Relaxed structures from a DFT study of Na on Zn's site at the Te core of the 30° Shockley partial in ZnTe (F-43m)

They can include metastable forms and reference structures, such as a clean host or a free molecule. Learned potentials proposed many of the starting structures, and made any amorphous part.

The defect in the dipole's cell (NaTe288Zn287, charge -1), relaxed in r2SCAN:
576
Lattice="23.1802 -21.2111 1.0321 21.8721 21.2111 -1.1864 0 0 17.2967" pbc="T T T"
Te 11.878 10.129 -0.573
Zn 14.385 10.99 -0.457
Zn 29.396 11.089 -0.52
Te 29.404 13.706 -0.477
Te 16.927 6.583 -0.396
Zn 19.416 7.47 -0.355
Zn 26.926 7.538 -0.407
Te 19.409 10.126 -0.383
Te 26.912 10.169 -0.425
Zn 21.904 11.019 -0.375
Te 14.413 13.663 -0.446
Zn 16.927 14.531 -0.366
Zn 24.421 14.572 -0.375
Zn 24.513 3.985 -0.265
Te 24.454 6.625 -0.347
Te 21.921 13.667 -0.348
Te 24.458 17.212 -0.298
Zn 19.503 18.088 -0.26
Te 27.246 -0.448 -0.053
Zn 22.237 0.44 -0.069
Zn 29.672 0.512 -0.068
Zn 14.806 0.294 -0.05
Zn 19.901 -3.093 0.103
Te 17.436 -3.984 0.166
Zn 27.433 -3.101 0.151
Te 15.023 -7.536 0.35
Te 32.581 -3.91 0.278
Zn 12.53 -3.062 0.344
Zn 32.565 -6.608 0.372
Zn 10.033 -6.59 0.608
Zn 35.12 -3.14 0.65
Te 10.027 -3.991 0.703
Te 40.162 -4.02 0.744
Zn 5.095 -3.078 0.834
Te 42.809 -0.464 0.906
Te 35.357 -0.449 0.945
Te 5.168 -0.434 0.962
Zn 40.355 0.45 0.959
Zn 2.727 0.456 1.039
Te 40.548 3.092 1.179
Zn 5.519 3.966 1.29
Zn 35.689 4.104 1.332
Te 35.678 6.71 1.407
Zn 33.169 0.738 1.544
Te 10.612 3.155 1.489
Zn 8.104 7.478 1.48
Na 10.93 0.202 1.604
Te 33.179 3.295 1.599
Zn 30.653 7.597 1.614
Te 30.653 10.209 1.626
Zn 13.119 3.908 1.682
Te 13.156 6.594 1.66
Te 28.193 6.656 1.75
Te 15.651 10.127 1.717
Zn 25.647 11.041 1.745
Zn 28.147 14.579 1.699
Zn 28.224 4.028 1.824
Te 20.693 6.603 1.818
Zn 15.649 7.46 1.75
Zn 23.176 7.496 1.811
Te 23.158 10.139 1.786
Zn 18.151 11.001 1.776
Te 18.173 13.659 1.797
Te 25.651 13.673 1.777
Zn 20.679 14.548 1.819
Te 18.276 3.064 1.869
Te 25.783 3.091 1.907
Zn 20.75 3.952 1.899
Te 20.724 17.197 1.894
Zn 23.236 18.108 1.878
Te 23.515 -0.451 2.107
Te 30.97 -0.435 2.122
Zn 18.483 0.419 2.087
Zn 25.969 0.454 2.088
Te 16.044 -0.477 2.172
Te 26.146 -18.103 2.286
Zn 21.185 -17.212 2.311
Te 21.181 -3.978 2.274
Te 28.736 -3.964 2.339
Zn 16.163 -3.108 2.332
Zn 23.658 -3.097 2.264
Te 21.254 -14.567 2.389
Te 28.754 -14.575 2.405
Zn 23.764 -13.682 2.372
Te 23.78 -11.029 2.394
Zn 26.286 -10.156 2.415
Zn 18.789 -10.137 2.431
Te 18.759 -7.504 2.408
Te 26.274 -7.497 2.379
Zn 21.243 -6.62 2.361
Zn 28.776 -6.634 2.433
Zn 31.242 -3.115 2.39
Zn 16.314 -13.651 2.478
Te 31.297 -11.051 2.503
Te 16.299 -11.03 2.515
Zn 13.769 -6.644 2.521
Te 13.724 -4.043 2.497
Zn 33.808 -10.193 2.608
Te 33.822 -7.504 2.558
Zn 11.284 -10.135 2.683
Te 11.276 -7.526 2.735
Zn 36.342 -6.674 2.743
Te 36.391 -3.998 2.814
Zn 8.776 -3.075 2.922
Zn 38.929 -3.133 2.911
Te 6.283 -4.015 2.972
Te 39.085 -0.469 3.106
Zn 44.062 0.45 3.083
Zn 36.661 0.507 3.131
Te 1.462 -0.448 3.191
Zn 6.328 0.448 3.2
Te 8.677 -0.506 3.254
Zn 39.354 4.013 3.356
Te 6.744 3.096 3.459
Te 36.845 3.126 3.467
Zn 9.341 3.938 3.614
Zn 34.429 7.587 3.592
Te 9.333 6.618 3.676
Zn 31.884 4.139 3.781
Te 31.925 6.739 3.76
Zn 11.863 7.431 3.804
Te 11.877 10.124 3.758
Zn 29.389 11.075 3.804
Te 29.388 13.69 3.846
Te 14.469 3.023 3.907
Te 16.921 6.58 3.929
Zn 26.922 7.531 3.916
Te 19.405 10.121 3.942
Te 26.905 10.161 3.899
Zn 14.383 10.988 3.871
Te 14.412 13.661 3.88
Zn 24.414 14.564 3.95
Te 29.489 3.129 3.992
Zn 16.95 3.912 4.005
Te 24.45 6.62 3.975
Zn 19.411 7.465 3.973
Zn 21.9 11.014 3.951
Te 21.914 13.661 3.977
Zn 16.925 14.53 3.961
Te 24.444 17.203 4.027
Te 22.045 3.078 4.076
Zn 24.508 3.981 4.057
Zn 19.501 18.087 4.068
Zn 22.235 0.438 4.249
Te 12.33 -0.608 4.279
Te 19.782 -0.459 4.26
Te 27.245 -0.448 4.271
Zn 14.701 0.377 4.323
Zn 29.672 0.512 4.256
Te 24.944 -3.974 4.442
Zn 19.906 -3.099 4.429
Te 22.396 -18.112 4.464
Zn 24.921 -17.217 4.455
Te 24.998 -14.563 4.531
Te 22.508 -7.502 4.526
Zn 25.001 -6.627 4.53
Te 17.444 -3.995 4.495
Zn 27.432 -3.1 4.474
Te 17.525 -14.565 4.625
Zn 20.027 -13.673 4.559
Zn 27.523 -13.698 4.569
Te 20.032 -11.032 4.587
Te 27.54 -11.031 4.583
Zn 22.53 -10.149 4.556
Te 30.058 -7.493 4.611
Zn 17.497 -6.625 4.575
Te 32.581 -3.913 4.602
Zn 30.055 -10.174 4.661
Zn 15.045 -10.15 4.688
Te 15.022 -7.534 4.678
Zn 32.565 -6.612 4.697
Zn 12.479 -3.137 4.698
Te 12.542 -11.012 4.827
Zn 10.023 -6.652 4.925
Te 10.009 -4.056 5.015
Zn 35.12 -3.141 4.974
Te 40.16 -4.021 5.07
Zn 5.08 -3.096 5.151
Te 42.807 -0.465 5.238
Te 5.083 -0.456 5.332
Te 35.359 -0.45 5.269
Zn 40.353 0.447 5.286
Zn 10.084 0.245 5.404
Zn 2.666 0.465 5.395
Te 40.546 3.089 5.502
Zn 5.523 3.968 5.621
Zn 35.69 4.104 5.656
Te 35.679 6.71 5.731
Te 10.574 2.95 5.773
Zn 8.107 7.462 5.843
Zn 33.171 0.738 5.867
Te 33.18 3.295 5.923
Zn 30.653 7.595 5.939
Zn 13.112 3.796 6.026
Te 13.118 6.512 5.986
Te 15.635 10.095 6.041
Te 30.652 10.207 5.952
Zn 28.151 14.587 6.025
Zn 28.223 4.027 6.148
Te 20.697 6.603 6.142
Te 28.192 6.655 6.074
Zn 15.615 7.417 6.074
Zn 23.179 7.497 6.135
Te 23.161 10.14 6.111
Zn 18.136 10.984 6.1
Zn 25.65 11.043 6.069
Te 18.166 13.645 6.122
Te 25.655 13.677 6.1
Zn 20.672 14.54 6.145
Te 18.281 3.064 6.192
Te 25.781 3.091 6.229
Zn 20.755 3.953 6.222
Te 20.721 17.191 6.221
Zn 23.233 18.1 6.206
Te 23.511 -0.451 6.428
Te 30.973 -0.436 6.444
Zn 18.498 0.418 6.402
Zn 25.967 0.454 6.411
Te 16.059 -0.476 6.468
Te 26.141 -18.1 6.617
Zn 21.182 -17.213 6.636
Te 21.184 -3.98 6.6
Zn 16.162 -3.109 6.647
Zn 23.661 -3.097 6.588
Te 21.253 -14.569 6.712
Te 28.751 -14.576 6.741
Zn 23.762 -13.682 6.695
Te 23.78 -11.03 6.717
Zn 26.285 -10.156 6.737
Te 18.761 -7.507 6.735
Te 26.275 -7.497 6.701
Zn 21.245 -6.622 6.685
Te 28.737 -3.963 6.661
Zn 31.243 -3.115 6.713
Zn 16.313 -13.649 6.802
Te 31.297 -11.063 6.843
Te 16.298 -11.028 6.838
Zn 18.79 -10.14 6.756
Zn 28.776 -6.632 6.753
Te 13.728 -4.056 6.836
Zn 33.804 -10.195 6.934
Te 33.82 -7.506 6.884
Zn 13.769 -6.658 6.854
Zn 11.284 -10.139 7.012
Te 11.274 -7.53 7.067
Zn 36.34 -6.675 7.068
Te 36.39 -3.999 7.14
Zn 8.783 -3.051 7.171
Zn 38.927 -3.133 7.237
Te 6.293 -4.005 7.29
Te 39.084 -0.469 7.433
Zn 6.483 0.379 7.43
Zn 44.046 0.452 7.424
Te 1.441 -0.456 7.544
Zn 36.659 0.506 7.456
Te 8.879 -0.501 7.577
Zn 39.354 4.008 7.679
Te 6.755 3.054 7.78
Te 36.844 3.125 7.791
Zn 34.431 7.585 7.917
Zn 9.358 3.771 7.953
Te 9.356 6.506 7.999
Zn 31.884 4.139 8.105
Te 31.926 6.739 8.085
Zn 11.856 7.412 8.123
Te 11.873 10.106 8.079
Zn 29.393 11.082 8.129
Te 14.484 2.999 8.246
Zn 26.925 7.535 8.241
Te 26.91 10.166 8.223
Zn 14.379 10.977 8.192
Te 14.409 13.653 8.203
Te 29.396 13.699 8.17
Te 29.49 3.13 8.316
Zn 16.956 3.913 8.325
Te 16.922 6.579 8.251
Te 24.452 6.623 8.3
Zn 19.413 7.466 8.294
Te 19.407 10.123 8.266
Zn 21.903 11.017 8.274
Te 21.921 13.665 8.301
Zn 16.922 14.525 8.284
Zn 24.423 14.57 8.274
Te 22.048 3.08 8.4
Zn 24.511 3.983 8.381
Te 24.463 17.21 8.35
Zn 19.5 18.084 8.393
Te 12.343 -0.569 8.476
Te 19.779 -0.457 8.584
Te 27.25 -0.448 8.59
Zn 14.737 0.326 8.629
Zn 22.235 0.439 8.572
Zn 29.676 0.513 8.578
Te 22.391 -18.111 8.791
Zn 24.916 -17.215 8.78
Te 22.513 -7.505 8.848
Te 17.442 -3.99 8.817
Te 24.948 -3.975 8.764
Zn 19.908 -3.098 8.752
Zn 27.435 -3.1 8.796
Te 17.527 -14.571 8.945
Te 24.99 -14.561 8.858
Zn 20.028 -13.677 8.883
Zn 27.511 -13.69 8.892
Te 20.035 -11.036 8.909
Te 27.535 -11.025 8.908
Zn 22.531 -10.151 8.879
Te 30.054 -7.485 8.935
Zn 17.5 -6.621 8.899
Zn 25.004 -6.628 8.853
Te 32.58 -3.912 8.927
Zn 15.047 -10.15 9.015
Zn 30.049 -10.161 8.982
Te 15.025 -7.533 9.009
Zn 32.564 -6.611 9.022
Zn 12.485 -3.086 9.015
Te 12.545 -11.013 9.154
Zn 10.027 -6.62 9.252
Te 10.007 -4.021 9.317
Zn 35.119 -3.141 9.299
Te 40.158 -4.024 9.395
Zn 5.101 -3.085 9.476
Te 35.356 -0.45 9.594
Te 42.799 -0.468 9.573
Te 5.177 -0.44 9.612
Zn 40.347 0.448 9.616
Zn 2.734 0.456 9.698
Te 40.544 3.091 9.829
Zn 5.522 3.967 9.927
Zn 35.689 4.102 9.981
Te 35.679 6.708 10.057
Zn 8.109 7.459 10.119
Zn 33.168 0.738 10.192
Te 10.684 2.966 10.19
Te 33.179 3.294 10.248
Te 13.148 6.563 10.313
Zn 30.655 7.6 10.263
Te 30.655 10.213 10.276
Zn 28.165 14.596 10.35
Zn 13.17 3.879 10.357
Te 28.195 6.659 10.398
Zn 15.645 7.443 10.4
Te 15.646 10.114 10.366
Te 23.165 10.146 10.434
Zn 18.147 10.995 10.424
Zn 25.655 11.051 10.393
Te 18.173 13.655 10.446
Te 25.666 13.686 10.425
Te 18.285 3.068 10.517
Zn 20.76 3.956 10.547
Zn 28.226 4.031 10.471
Te 20.698 6.607 10.466
Zn 23.181 7.502 10.459
Zn 20.68 14.546 10.468
Te 20.732 17.196 10.544
Zn 23.245 18.106 10.527
Zn 11.174 0.285 10.597
Te 25.786 3.094 10.553
Te 23.528 -0.451 10.741
Zn 18.503 0.424 10.73
Zn 25.98 0.457 10.729
Te 16.061 -0.477 10.801
Te 30.97 -0.434 10.77
Te 26.15 -18.103 10.934
Te 21.192 -3.983 10.918
Zn 23.666 -3.097 10.91
Zn 21.181 -17.212 10.963
Te 21.25 -14.568 11.039
Zn 23.759 -13.68 11.023
Te 23.777 -11.028 11.044
Te 26.272 -7.494 11.028
Zn 21.252 -6.625 11.006
Te 28.734 -3.96 10.986
Zn 16.177 -3.11 10.982
Zn 31.241 -3.113 11.037
Te 28.751 -14.577 11.052
Zn 16.317 -13.662 11.122
Te 31.297 -11.067 11.148
Zn 26.281 -10.154 11.063
Zn 18.795 -10.144 11.077
Te 18.769 -7.512 11.052
Zn 28.772 -6.628 11.078
Te 13.728 -4.031 11.146
Te 16.306 -11.044 11.153
Te 33.82 -7.511 11.206
Zn 13.768 -6.643 11.179
Zn 33.806 -10.202 11.255
Zn 11.287 -10.132 11.336
Te 11.276 -7.52 11.387
Zn 36.34 -6.679 11.391
Te 36.389 -4.001 11.463
Zn 8.824 -3.087 11.526
Te 6.314 -3.99 11.617
Zn 38.926 -3.136 11.56
Zn 44.074 0.45 11.739
Te 1.478 -0.45 11.849
Te 8.87 -0.466 11.757
Te 39.079 -0.471 11.76
Zn 6.447 0.476 11.766
Zn 36.656 0.507 11.781
Zn 39.353 4.011 12.006
Te 6.775 3.112 12.096
Te 36.844 3.125 12.116
Zn 34.429 7.587 12.241
Zn 9.376 3.911 12.273
Te 9.349 6.592 12.305
Zn 31.884 4.139 12.429
Te 31.925 6.739 12.408
Te 11.879 10.119 12.406
Zn 11.872 7.427 12.459
Te 26.913 10.172 12.547
Zn 14.385 10.985 12.519
Zn 29.397 11.09 12.453
Te 14.413 13.659 12.528
Te 29.402 13.709 12.498
Te 14.51 3.042 12.578
Te 29.489 3.131 12.64
Te 16.931 6.592 12.581
Te 24.456 6.628 12.623
Zn 19.422 7.476 12.621
Zn 26.928 7.54 12.564
Te 19.412 10.13 12.59
Zn 21.908 11.023 12.599
Te 21.926 13.67 12.624
Zn 16.926 14.529 12.608
Zn 24.428 14.575 12.598
Te 22.055 3.085 12.725
Zn 16.992 3.931 12.665
Zn 24.517 3.988 12.705
Te 24.47 17.216 12.673
Zn 19.504 18.087 12.714
Te 12.366 -0.496 12.901
Te 19.826 -0.461 12.88
Te 27.245 -0.446 12.919
Zn 22.27 0.444 12.885
Zn 29.672 0.513 12.905
Zn 14.804 0.408 12.968
Te 22.4 -18.112 13.113
Zn 24.926 -17.217 13.103
Te 17.458 -4.001 13.136
Te 24.945 -3.972 13.091
Zn 19.919 -3.102 13.071
Zn 27.432 -3.097 13.123
Te 24.995 -14.563 13.179
Zn 20.026 -13.673 13.21
Zn 27.517 -13.695 13.213
Te 20.032 -11.032 13.238
Te 27.537 -11.029 13.228
Zn 22.529 -10.147 13.206
Te 22.509 -7.501 13.177
Zn 17.51 -6.63 13.216
Zn 25.001 -6.625 13.18
Te 32.58 -3.912 13.25
Te 17.525 -14.568 13.275
Zn 15.054 -10.174 13.324
Zn 30.05 -10.165 13.294
Te 15.043 -7.563 13.302
Te 30.055 -7.487 13.254
Zn 32.563 -6.61 13.342
Zn 12.484 -3.101 13.323
Te 12.543 -11.011 13.478
Zn 10.038 -6.624 13.579
Zn 35.118 -3.141 13.622
Te 10.018 -4.016 13.664
Te 40.162 -4.021 13.718
Zn 5.111 -3.08 13.803
Te 42.809 -0.466 13.885
Te 5.206 -0.434 13.934
Te 35.354 -0.45 13.919
Zn 40.355 0.449 13.934
Zn 2.756 0.458 14.016
Zn 10.101 0.31 14.076
Te 40.548 3.091 14.152
Zn 5.533 3.97 14.271
Zn 35.689 4.103 14.305
Te 35.679 6.709 14.38
Zn 33.167 0.739 14.517
Te 10.581 2.99 14.451
Zn 8.102 7.491 14.453
Te 33.179 3.295 14.572
Te 13.126 6.517 14.641
Zn 30.654 7.599 14.587
Te 30.654 10.212 14.599
Zn 13.139 3.799 14.705
Te 28.193 6.658 14.722
Zn 15.621 7.424 14.728
Te 15.64 10.101 14.69
Zn 18.141 10.989 14.749
Zn 25.656 11.051 14.718
Zn 28.159 14.598 14.679
Te 18.302 3.072 14.848
Zn 28.224 4.03 14.796
Te 20.706 6.613 14.79
Zn 23.187 7.505 14.784
Te 23.167 10.148 14.759
Te 18.171 13.65 14.769
Te 25.663 13.685 14.75
Zn 20.678 14.544 14.791
Zn 23.244 18.106 14.849
Te 25.783 3.094 14.879
Zn 20.77 3.965 14.873
Te 20.73 17.195 14.866
Zn 18.572 0.426 15.016
Te 16.155 -0.472 15.079
Te 23.514 -0.448 15.08
Te 30.969 -0.435 15.094
Zn 25.97 0.456 15.062
Zn 23.661 -3.093 15.237
Te 26.159 -18.101 15.257
Zn 21.185 -17.212 15.284
Zn 23.762 -13.681 15.345
Zn 21.245 -6.619 15.335
Te 21.185 -3.977 15.25
Te 28.735 -3.962 15.31
Zn 16.16 -3.108 15.281
Te 21.253 -14.568 15.362
Te 28.755 -14.572 15.377
Te 23.779 -11.029 15.367
Zn 26.284 -10.155 15.385
Zn 18.79 -10.138 15.405
Te 18.761 -7.505 15.385
Te 26.273 -7.495 15.351
Zn 28.775 -6.631 15.401
Te 13.744 -4.094 15.434
Zn 31.241 -3.115 15.361
Zn 16.314 -13.652 15.451
Te 16.299 -11.032 15.486
Te 31.295 -11.043 15.471
Te 33.821 -7.5 15.529
Zn 13.792 -6.68 15.461
Zn 33.807 -10.186 15.577
Zn 11.282 -10.125 15.66
Te 11.281 -7.516 15.716
Zn 36.342 -6.671 15.714
Te 36.391 -3.996 15.786
Te 6.307 -3.993 15.947
Zn 8.805 -3.052 15.859
Zn 38.929 -3.132 15.883
Te 39.083 -0.468 16.079
Zn 6.515 0.407 16.111
Zn 36.659 0.507 16.103
Zn 44.074 0.451 16.054
Te 1.477 -0.45 16.157
Te 8.917 -0.489 16.223
Zn 39.354 4.012 16.329
Te 6.763 3.083 16.429
Te 36.845 3.126 16.44
Zn 9.343 3.905 16.604
Te 9.341 6.603 16.618
Zn 34.429 7.587 16.564
Te 31.925 6.74 16.732
Te 12.55 -0.685 16.751
Zn 31.883 4.139 16.754
Zn 11.863 7.439 16.772
Te 14.488 2.988 16.909
Te 29.489 3.13 16.965
Zn 16.948 3.916 16.974
Te 22.051 3.082 17.053
Te 19.783 -0.452 17.239
Te 22.401 -18.111 17.435
Zn 24.926 -17.217 17.424
Te 24.945 -3.974 17.416
Te 24.997 -14.563 17.502
Zn 20.028 -13.673 17.533
Zn 27.519 -13.692 17.538
Zn 22.53 -10.148 17.53
Te 22.509 -7.501 17.5
Zn 17.493 -6.614 17.547
Zn 25.002 -6.627 17.504
Te 17.526 -14.566 17.599
Te 20.033 -11.032 17.561
Te 27.539 -11.026 17.554
Zn 30.051 -10.16 17.625
Te 30.056 -7.483 17.581
Zn 15.048 -10.149 17.661
Te 12.544 -11.011 17.798
